Compound & Space group & System & Functional & Remark & Result \\
\hline
PtCu2 & P-3m1 & (10-10) surface, 4.6 Å film & PBEsol & - & density of states within about 0.2 eV of the Fermi level 0.633 states/eV per atom \\
VMoO5 & Cm & (010) surface, 9.3 Å film & BLYP & - & density of states within about 0.2 eV of the Fermi level 0.351 states/eV per atom \\
La3CoGa3Ge2 & P-62m & - & PBEsol & - & density of states within about 0.2 eV of the Fermi level 0.484 states/eV per atom; spin polarisation near the Fermi level 6.33 %; shear modulus (Hill average) 43.10 GPa; Young's modulus (Hill average) 108.7 GPa; elastic constant C11 108.8 GPa; elastic constant C12 49.63 GPa \\
NbGe & - & (001) film, about 10 Å thick, with Ti for the outermost Nb & HSE06 & - & density of states within about 0.2 eV of the Fermi level 0.400 states/eV per atom \\
Ca$_2$AgIn & - & (100)-oriented film, ~10 Å slab cut parallel to the {110} planes of the cubic parent structure & PBEsol & doubtful & density of states within about 0.2 eV of the Fermi level 0.706 states/eV per atom \\
2H-Ag (10-11) surface & - & film thickness 6.6 Å & PBEsol & - & density of states within about 0.2 eV of the Fermi level 0.304 states/eV per atom \\
tetragonal CrPd$_4$ (110) surface & I4/m, No. 87 & film thickness 4.3 Å & MVS & not the ground state & density of states within about 0.2 eV of the Fermi level 1.193 states/eV per atom; spin polarisation near the Fermi level 65.70 %; largest spin moment on one atom 3.608 μB \\
cubic MgZrPd$_2$ & Fm-3m, No. 225 & - & LDA & - & density of states within about 0.2 eV of the Fermi level 0.655 states/eV per atom; mean Fermi velocity 5.093 10⁵ m/s \\
orthorhombic Co$_2$Pt$_6$Ni (010) surface & Fmmm, No. 69 & film thickness 22.5 Å & r2SCAN & - & density of states within about 0.2 eV of the Fermi level 0.779 states/eV per atom; spin polarisation near the Fermi level -51.68 %; largest spin moment on one atom 2.265 μB \\
orthorhombic Sc$_5$HfZn$_6$ (010) surface & Cmmm, No. 65 & film thickness 7.0 Å & PBEsol & - & density of states within about 0.2 eV of the Fermi level 1.043 states/eV per atom \\
hexagonal WCoGe (10-10) surface & P-62m, No. 189 & film thickness 10.4 Å & HSE06 & doubtful: the cells may differ in a second way, such as a distortion that only some of them made, so their differences needn't come from the stated change & density of states within about 0.2 eV of the Fermi level 0.342 states/eV per atom; spin polarisation near the Fermi level -11.88 %; largest spin moment on one atom 1.830 μB \\
orthorhombic Pd$_2$Au$_3$In$_8$ (010) surface & Cmmm, No. 65 & film thickness 13.0 Å & r2SCAN & doubtful & density of states within about 0.2 eV of the Fermi level 0.389 states/eV per atom \\
rhombohedral Y$_4$RuCu$_2$Zn (11-20) surface & R-3m, No. 166 & film thickness 12.2 Å & vdW-DF2 & - & density of states within about 0.2 eV of the Fermi level 0.772 states/eV per atom \\
rhombohedral La$_2$GaTe (11-20) surface & R-3m, No. 166 & film thickness 4.3 Å & PBEsol & doubtful & density of states within about 0.2 eV of the Fermi level 1.042 states/eV per atom \\
LaAuN & P4/nmm & (100) surface, 7.3 Å film & HSE06 & - & density of states within about 0.2 eV of the Fermi level 0.146 states/eV per atom \\
BaSc4Al5 & P4/mmm & (110) surface, 9.8 Å film & HSE06 & - & density of states within about 0.2 eV of the Fermi level 0.455 states/eV per atom \\